DFT results

[rev-vdW-DF2] OH-terminated α-quartz SiO2(0001) with 9.7 geminal OH groups per nm², ordered monolayer of the silanetriol C6H7F9O3Si (O-H* + R-Si(OH)3 → O-Si(OH)2R* + H2O, R = 1H,1H,2H,2H-perfluorohexyl), packing density 3.25 molecules/nm², 2 per supercell (remark: the silanes aren't cross-linked): number of gauche bonds in the tails = 0 per cell, mean number of bonds to the surface = 1 per molecule, mean bond length from the molecule's Si to the surface's O = 1.66 Å